First-principles data

r²SCAN+rVV10 gives monoclinic ordered YAgTe0.5Se1.5 (Cm, #8) a pressure coefficient of the band gap dE_g/dP of -16.4 meV/GPa, a calculated hydrostatic deformation potential of the gap (dE_g/dlnV) of 0.94 eV, a calculated direct-gap volume deformation potential aV of 0.94 eV and an inverse volume compressibility of 57.5 GPa.

DFT-r2SCAN predicts that tetragonal ZrTi2Pd4Sb4 (I-42m, #121) has a pressure coefficient of the band gap dE_g/dP of 6.6 meV/GPa, a calculated hydrostatic deformation potential of the gap (dE_g/dlnV) of -0.76 eV, a calculated direct-gap volume deformation potential aV of -0.95 eV and an inverse volume compressibility of 114 GPa.

r²SCAN+U predicts that ScMoO4 (Pbcn) has a pressure coefficient of the band gap dE_g/dP of -11.8 meV/GPa, a calculated hydrostatic deformation potential of the gap (dE_g/dlnV) of 2.17 eV, a calculated direct-gap volume deformation potential aV of 1.01 eV, a logarithmic volume derivative of the magnetic moment of 0.32 and an inverse volume compressibility of 184 GPa.

r²SCAN+rVV10 gives cubic Y3Au3Bi4 (I-43d, #220) a pressure coefficient of the band gap dE_g/dP of 27.7 meV/GPa, a calculated hydrostatic deformation potential of the gap (dE_g/dlnV) of -2.24 eV, a calculated direct-gap volume deformation potential aV of -1.77 eV and an inverse volume compressibility of 80.8 GPa.

DFT-r2SCAN predicts that TlCr4VS8 (Cm) has a pressure coefficient of the band gap dE_g/dP of -19.0 meV/GPa, a calculated hydrostatic deformation potential of the gap (dE_g/dlnV) of 1.14 eV, a calculated direct-gap volume deformation potential aV of 1.11 eV, a logarithmic volume derivative of the magnetic moment of 0.40 and an inverse volume compressibility of 59.9 GPa.

r²SCAN+U+rVV10 gives monoclinic C5H11MnNO6 (Cc, #9) a pressure coefficient of the band gap dE_g/dP of -164 meV/GPa, a calculated hydrostatic deformation potential of the gap (dE_g/dlnV) of 3.98 eV, a calculated direct-gap volume deformation potential aV of 3.80 eV, a logarithmic volume derivative of the magnetic moment of 0.02 and an inverse volume compressibility of 24.3 GPa.

r²SCAN+U gives DyFeGe2O7 (C2/m) (remark: 4f levels left out; 4f moments left out) a pressure coefficient of the band gap dE_g/dP of -4.9 meV/GPa, a calculated hydrostatic deformation potential of the gap (dE_g/dlnV) of 0.51 eV, a calculated direct-gap volume deformation potential aV of 0.31 eV, a logarithmic volume derivative of the magnetic moment of 0.04 and an inverse volume compressibility of 105 GPa.

DFT-r2SCAN gives ilmenite-type LiTaO3 a pressure coefficient of the band gap dE_g/dP of -11.7 meV/GPa, a calculated hydrostatic deformation potential of the gap (dE_g/dlnV) of 0.99 eV, a calculated direct-gap volume deformation potential aV of 0.73 eV and an inverse volume compressibility of 84.6 GPa. As measured, LiTaO3 (trigonal, R3c) has a bulk modulus of 126.36 GPa (298 K, Hill average of measured adiabatic single-crystal elastic constants).

DFT-r2SCAN predicts that monoclinic Na3In(PO4)2 (C2/m, #12) has a pressure coefficient of the band gap dE_g/dP of 57.4 meV/GPa, a calculated hydrostatic deformation potential of the gap (dE_g/dlnV) of -4.61 eV, a calculated direct-gap volume deformation potential aV of -4.61 eV and an inverse volume compressibility of 80.3 GPa.

DFT-r2SCAN gives tetragonal Ba3Tb2O5Cl2 (I4/mmm, #139) (remark: 4f levels left out) a pressure coefficient of the band gap dE_g/dP of -19.2 meV/GPa, a calculated hydrostatic deformation potential of the gap (dE_g/dlnV) of 1.35 eV, a calculated direct-gap volume deformation potential aV of 1.29 eV and an inverse volume compressibility of 70.5 GPa.

r²SCAN+rVV10 gives SrZnSb (C2/m) a pressure coefficient of the band gap dE_g/dP of -5.1 meV/GPa, a calculated hydrostatic deformation potential of the gap (dE_g/dlnV) of 0.22 eV, a calculated direct-gap volume deformation potential aV of -0.35 eV and an inverse volume compressibility of 42.1 GPa.

r²SCAN+rVV10 predicts that orthorhombic NaInBr4 (P2_12_12_1, #19) has a pressure coefficient of the band gap dE_g/dP of -80.4 meV/GPa, a calculated hydrostatic deformation potential of the gap (dE_g/dlnV) of 1.13 eV, a calculated direct-gap volume deformation potential aV of 1.18 eV and an inverse volume compressibility of 14.0 GPa.

DFT-r2SCAN predicts that orthorhombic AgInF4 (Cmmm, #65) has a pressure coefficient of the band gap dE_g/dP of -49.3 meV/GPa, a calculated hydrostatic deformation potential of the gap (dE_g/dlnV) of 2.52 eV, a calculated direct-gap volume deformation potential aV of 2.51 eV and an inverse volume compressibility of 51.2 GPa.

r²SCAN+rVV10 predicts that monoclinic C6H3KN2O4 (Cc, #9) has a pressure coefficient of the band gap dE_g/dP of -69.4 meV/GPa, a calculated hydrostatic deformation potential of the gap (dE_g/dlnV) of 1.46 eV, a calculated direct-gap volume deformation potential aV of 1.42 eV and an inverse volume compressibility of 21.0 GPa.

r²SCAN+U predicts that RaSr2Mn2Si4O14 (C2) has a pressure coefficient of the band gap dE_g/dP of 15.4 meV/GPa, a calculated hydrostatic deformation potential of the gap (dE_g/dlnV) of -1.60 eV, a calculated direct-gap volume deformation potential aV of -1.19 eV, a logarithmic volume derivative of the magnetic moment of 0.11 and an inverse volume compressibility of 104 GPa.

r²SCAN+rVV10 predicts that monoclinic C27H18Br2 (C2, #5) has a pressure coefficient of the band gap dE_g/dP of -165 meV/GPa, a calculated hydrostatic deformation potential of the gap (dE_g/dlnV) of 1.54 eV, a calculated direct-gap volume deformation potential aV of 1.56 eV and an inverse volume compressibility of 9.3 GPa.